PET-OMAD-S (machine-learned potential) gives C2 Si1 Ti1 [P63mc, No. 186] a Hill-averaged shear modulus G_H of 78.54 GPa, a modulus of elasticity (Hill average) of 205.6 GPa, a stiffness matrix element C11 of 318.6 GPa, a stiffness matrix element C12 of 114.1 GPa, a stiffness matrix element C13 of 103.3 GPa and a stiffness matrix element C33 of 336.8 GPa.

MACE-MPA-0 (machine-learned potential) predicts that La1 O7 Sc1 Si2 [C2, No. 5] has a Hill-averaged shear modulus G_H of 57.00 GPa, a modulus of elasticity (Hill average) of 149.6 GPa, a ν_VRH of 0.312, a polycrystalline longitudinal sound velocity of 7.166 km/s, a transverse wave speed c_T in a polycrystalline solid of 3.743 km/s and a θ_D from elastic constants of 529.4 K.

PET-OMat-S (machine-learned potential) predicts that Co2 Ru1 Ta1 [P4/mmm, No. 123] has a Hill-averaged shear modulus G_H of 118.6 GPa, a modulus of elasticity (Hill average) of 304.6 GPa, a stiffness matrix element C11 of 336.6 GPa, a stiffness matrix element C12 of 218.4 GPa, a stiffness matrix element C13 of 169.3 GPa and a stiffness matrix element C33 of 340.7 GPa.

PET-MAD-S 1.6 (machine-learned potential) gives ordered PtSi0.25Sn0.75 [Pm, No. 6] a Hill-averaged shear modulus G_H of 40.07 GPa, a modulus of elasticity (Hill average) of 109.0 GPa, a ν_VRH of 0.359, a polycrystalline longitudinal sound velocity of 3.734 km/s, a transverse wave speed c_T in a polycrystalline solid of 1.749 km/s and a θ_D from elastic constants of 221.8 K.